First-principles data

Calculations on beryllium-doped GaAs with a dopant concentration of 10^18.5 cm⁻³, grown at 875 °C and anion share 0.5 with VASP (PBEsol with hybrid band edges) yield a log10 of the holes per cm³ of 18.50, a log10 of the solubility per cm³ of 20.15 and a supersaturation of -0.751 eV.
Calculations on sodium-doped SnO with a dopant concentration of 10^19.25 cm⁻³, grown at 700 °C and anion share 1 with VASP (PBEsol with hybrid band edges) yield a log10 of the holes per cm³ of 19.09, an acceptor level of 0.0606 eV, a log10 of the compensating charge per cm³ of 15.86 and a supersaturation of -0.0342 eV.
With VASP (PBEsol with hybrid band edges), we obtain for BP, doped with 10^19.2 cm⁻³ Be, grown at 1100 °C with anion share 0.5 a log10 of the holes per cm³ of 19.10, an acceptor level of 0.0792 eV and a supersaturation of 0.172 eV.
With HSE (33% exchange) defect energies with mass action, we obtain for phosphorus-doped ZnTe with a dopant concentration of 10^17 cm⁻³, grown at 900 °C and anion share 0.4 a log10 of the holes per cm³ of 17.03 and a supersaturation of -1.01 eV.
Calculations on Ga-doped Ge (10^17.9 cm⁻³) grown at 900 °C with our DFT code (r2SCAN) yield a log10 of the holes per cm³ of 18.27, an acceptor level of 0.00847 eV, a log10 of the solubility per cm³ of 20.94 and a supersaturation of -1.30 eV.
Calculations on zinc-doped GaAs with a dopant concentration of 10^18 cm⁻³, grown at 520 °C and anion share 0.5 with HSE (33% exact exchange) defect energies in mass action yield a log10 of the holes per cm³ of 17.92, a log10 of the solubility per cm³ of 19.26 and a supersaturation of -0.408 eV.
Calculations on 4H-SiC, doped with 10^18.5 cm⁻³ Al, grown at 1700 °C with anion share 0.8 with VASP (PBEsol with hybrid band edges) yield a log10 of the holes per cm³ of 16.24, a log10 of the compensating charge per cm³ of 14.47, a log10 of the solubility per cm³ of 19.60 and a supersaturation of -0.771 eV.
Calculations on SnSe, doped with 10^20.1 cm⁻³ Na, grown at 500 °C with anion share 1 with VASP (PBEsol with hybrid band edges) yield a log10 of the holes per cm³ of 20.10, an acceptor level of 0.00163 eV and a supersaturation of 0.0184 eV.
Calculations on niobium-doped WS2 with a dopant concentration of 10^20.51 cm⁻³, grown at 1100 °C and anion share 0.7 with our DFT code (r2SCAN) yield a log10 of the holes per cm³ of 20.51, an acceptor level of 0.110 eV, a log10 of the solubility per cm³ of 20.81 and a supersaturation of -0.225 eV.
Calculations on beryllium-doped GaSb with a dopant concentration of 10^20.18 cm⁻³, grown at 700 °C and anion share 0.6 with VASP (PBEsol) yield a log10 of the holes per cm³ of 20.18, an acceptor level of 0.0100 eV and a supersaturation of -0.160 eV.
Calculations on GaAs with 50% GaP, doped with 10^19.25 cm⁻³ Zn, grown at 800 °C with anion share 0.45 and 10^−1 bar of hydrogen, annealed at 550 °C with HSE (33% exact exchange) defect energies in mass action yield a log10 of the holes per cm³ of 19.25, a log10 of the solubility per cm³ of 19.45 and a supersaturation of -0.0807 eV.
With HSE06 defect energies in mass-action equilibrium, we obtain for GaSe doped to 10^17.4 cm⁻³ with cadmium and grown at 900 °C in 10^−2.5 bar of hydrogen with the anion chemical potential a fraction 0.98 of the way from the anion-poor to the anion-rich limit a log10 of the holes per cm³ of 16.02 and a log10 of the compensating charge per cm³ of 15.03.
Calculations on zinc-doped AlSb with a dopant concentration of 10^17.55 cm⁻³, grown at 550 °C and anion share 0 with VASP (PBEsol with hybrid band edges) yield a log10 of the holes per cm³ of 17.48, an acceptor level of 0.0335 eV, a log10 of the compensating charge per cm³ of 13.45 and a supersaturation of -0.421 eV.
With HSE (33% exact exchange) defect energies in mass action, we obtain for magnesium-doped GaAs with a dopant concentration of 10^17.2 cm⁻³, grown at 520 °C and anion share 0.6 a log10 of the holes per cm³ of 17.17 and a supersaturation of -0.171 eV.
Calculations on Li-doped (10^19.3 cm⁻³) ZnTe alloyed with 10% CdTe and grown at 1000 °C with an anion share of 0.2 with VASP (PBEsol with hybrid band edges) yield a log10 of the holes per cm³ of 17.57, a log10 of the compensating charge per cm³ of 18.94, a log10 of the solubility per cm³ of 21.12 and a supersaturation of -0.337 eV.
Calculations on silicon grown at 1200 °C under a hydrogen partial pressure of 10^−3 bar with gallium and tin concentrations of 10^20.4 and 10^20 cm⁻³ respectively with our DFT code (r2SCAN) yield a log10 of the holes per cm³ of 20.40, an acceptor level of 0.0398 eV, a log10 of the solubility per cm³ of 20.51 and a supersaturation of -0.0684 eV.
Calculations on Zn-doped (10^19.3 cm⁻³) AlSb alloyed with 35% GaSb and grown at 550 °C with an anion share of 0.3 with VASP (PBEsol with hybrid band edges) yield a log10 of the holes per cm³ of 19.30, an acceptor level of 0.0255 eV, a log10 of the compensating charge per cm³ of 15.59 and a supersaturation of -0.0530 eV.
Calculations on lithium-doped ZnSe with a dopant concentration of 10^19 cm⁻³, grown at 1000 °C and anion share 1 with our DFT code (r2SCAN) yield a log10 of the holes per cm³ of 18.68 and a supersaturation of -0.658 eV.
Calculations on 4H-SiC co-doped with Al (10^17.6 cm⁻³) and Ge (10^19.8 cm⁻³) and grown at 1400 °C with an anion share of 1 with VASP (PBEsol with hybrid band edges) yield a log10 of the holes per cm³ of 15.69, a log10 of the compensating charge per cm³ of 12.21 and a supersaturation of -0.0354 eV.
Calculations on phosphorus-doped ZnTe with a dopant concentration of 10^16.6 cm⁻³, grown at 700 °C and anion share 0.3 with VASP (PBEsol) yield a log10 of the holes per cm³ of 17.66, an acceptor level of 0.0447 eV and a supersaturation of -1.02 eV.
Calculations on SiGe grown at 700 °C with 20% Ge and Ga doping of 10^19.15 cm⁻³ with HSE with exchange set by host (25% Si, 33% Ge) yield a log10 of the holes per cm³ of 19.15, an acceptor level of 0.0430 eV and a supersaturation of -0.0819 eV.
With VASP (PBEsol with hybrid band edges), we obtain for WSe2, doped with 10^17.7 cm⁻³ Nb, grown at 1000 °C with anion share 0.5 and 10^−1.5 bar of hydrogen, annealed at 800 °C a log10 of the holes per cm³ of 17.19, an acceptor level of 0.139 eV, a log10 of the solubility per cm³ of 20.80 and a supersaturation of -1.41 eV.
Calculations on Ga-doped Si (10^19.3 cm⁻³) grown at 900 °C with VASP (PBEsol with hybrid band edges) yield a log10 of the holes per cm³ of 19.30 and a log10 of the compensating charge per cm³ of 13.92.
Calculations on CdTe, doped with 10^20.2 cm⁻³ Sb and 10^17 cm⁻³ Cl, grown at 400 °C with anion share 0.3 and 10^0 bar of hydrogen with VASP (PBEsol) yield a log10 of the holes per cm³ of 19.98, a log10 of the compensating charge per cm³ of 19.49 and a supersaturation of 0.725 eV.